Simulation summary

Q: What does r2SCAN on HSE06 geometries give for a Ge–C defect pair (Ge_Al–C_N) in wurtzite aluminum nitride (charge +1, spin 1/2, about Cs symmetry, nucleus: Al with 4 N at 1.88 to 1.93 Å, 4.81 Å from the atom with the most spin) (remark: the isotropic part lacks core polarization)?
A: The ²⁷Al isotropic hyperfine coupling constant is 3.71 MHz and the ²⁷Al anisotropic hyperfine constant b (A∥ = a + 2b) is 1.43 MHz.

Q: What does HSE06 give for interstitial Mo in alpha-Al2O3 in R-3c (charge +1, spin 1/2, about Ci symmetry, nucleus: Al with 6 O at 1.83 to 2.00 Å, 2.85 Å from the atom with the most spin, mean of 2 alike) (remark: the isotropic part lacks core polarization)?
A: The ²⁷Al isotropic hyperfine coupling constant is 4.37 MHz and the ²⁷Al anisotropic hyperfine constant b (A∥ = a + 2b) is 0.56 MHz.